Simulation summary

When a (111)-oriented GaBaN surface [Cmcm] is calculated with r2SCAN, the surface energy is 0.46 J/m2.

When ZnLa₂Ge₃ [Imm2] is calculated with r2SCAN, the magnetic moment is 0.00 μB/atom.

We ran r²SCAN+rVV10 on pyrite-type CdSe2 [Pa-3] and found that its magnetic moment is 0.00 μB/atom.

When the (010) surface of HgCdO2 [C2/m] is calculated with r²SCAN+rVV10, the surface energy is 0.97 J/m2.

We ran the study of doping limits (r²SCAN+rVV10, against HSE06's band edges) on BaCsI₃ [Cmcm] and found that its p-type doping limit above the valence-band top is 0.71 eV.

When Ag2HgGeTeS3 [Cm] is calculated with a fit to the RPA's screening (on r²SCAN's bands), the inverse range of the screening is 1.23 Å⁻¹.

When a Sc(Sn) center in ilmenite magnesium metastannate is calculated with r²SCAN, against HSE06's band edges, the defect's acceptor level, above the valence-band top is 1.42 eV and the defect's deepest level, from the nearer band edge is 1.42 eV.

We ran r2SCAN on Ni₆NdGe₄ [P6̄m2] and found that its volume is 13.8 Å³/atom.

We ran r²SCAN+rVV10 on Bi₂Ca [Cmcm] and found that its bulk modulus is 43 GPa.

We ran r2SCAN on AuBi₂NdO₄ [P4/mmm] and found that its volume is 17.6 Å³/atom.

We ran BEEF-vdW, on RPBE's structures on a (001)-oriented ordered Hf₀.₂Ti₀.₈Te₂ surface [C2/m] (slab: large) and found that its adsorption energy of H by BEEF-vdW is 0.86 eV.

We ran r²SCAN+rVV10 on ZrSnSe4 [Imm2] and found that its volume is 26.5 Å³/atom.

When Y2MgNi2 [P4/mbm] is calculated with r2SCAN, the mean energy of a set of vacancies is 1.30 eV.

When a (111)-oriented spinel zinc thioaluminate surface is calculated with r²SCAN+rVV10, the surface energy is 0.89 J/m2.

We ran r²SCAN, from the Fermi surface on Ni7Si3 [C2/m] and found that its mean plasma frequency is 3.78 eV.

We ran r2SCAN on ordered CdSe₀.₈₇₅S₀.₁₂₅ [F4̄3m] and found that its magnetic moment is 0.00 μB/atom.

When PdCoZr₄ [P4/mcc] is calculated with r2SCAN, the density is 7.64 g/cm³, the energy above competing phases is 19 meV/atom, the cohesive energy is 5.60 eV/atom and the states at Fermi level is 1.07 per eV per atom.

When CoSc7W12O48 [P1] is calculated with HSE06, the calculated least direct gap is 4.65 eV.

We ran HSE06 on GdV2O4 [I41/amd] and found that its calculated band gap is 0.00 eV.

When interstitial F in alacranite (As8S9) [P2/c] is calculated with the study of a defect in DD-RSH-CAM (with r²SCAN+rVV10's lattice and size correction), the defect's donor level by DD-RSH-CAM, below the conduction-band bottom is 1.88 eV, the defect's acceptor level by DD-RSH-CAM, above the valence-band top is 1.46 eV and the defect's deepest level by DD-RSH-CAM, from the nearer band edge is 1.46 eV.

We ran r²SCAN+rVV10 on ZnGeAsP [Cc] and found that its volume is 20.9 Å³/atom.

We ran r2SCAN on GaSrN [P2₁/m] (no spin) and found that its calculated band gap is 0.00 eV.

We ran r2SCAN on a (101̄0)-oriented InMgHo surface [P6̄2m] and found that its surface energy is 1.22 J/m2.

When Ga₈O₁₈B₄ [Cm] is calculated with r2SCAN, the magnetic moment is 0.00 μB/atom.

When PdMg₅ [P6̄2m] is calculated with r2SCAN, the magnetic moment is 0.00 μB/atom.

We ran r2SCAN on K₂MgMoO₁₀P₂ [P1] and found that its magnetic moment is 0.00 μB/atom.

When a (100)-oriented Pd₄SrSi₄ surface [I4/m] is calculated with r2SCAN, the surface energy is 1.01 J/m2.

We ran the study of a defect in HSE06 (with r²SCAN+rVV10's lattice and size correction) on a Ge(As) center in As₂Te₂S [R3̄m] and found that its defect's donor level by HSE06, below the conduction-band bottom is 0.57 eV, its defect's acceptor level by HSE06, above the valence-band top is 0.43 eV and its defect's deepest level by HSE06, from the nearer band edge is 0.43 eV.

When the (191) surface of Cu5Ge2 [Cmcm] is calculated with r2SCAN, the surface energy is 1.16 J/m2.

We ran r2SCAN on NiScP [Pnma] and found that its formation energy is -1.28 eV/atom.

We ran r²SCANh on Ti16Sn8O47Se [Cm] and found that its volume is 10.9 Å³/atom.

When CuGeAsS [R3m] (temperature: 300, bands: hse06, doping: 20) is calculated with Boltzmann transport with scattering in proportion to the density of states (r²SCAN's bands fitted to HSE06's, with spin-orbit coupling), the Seebeck coefficient with 10²⁰ electrons per cm³ at 300 K, with scattering in proportion to the density of states is -17 μV/K and the Seebeck coefficient with 10²⁰ holes per cm³ at 300 K, with scattering in proportion to the density of states is 74 μV/K.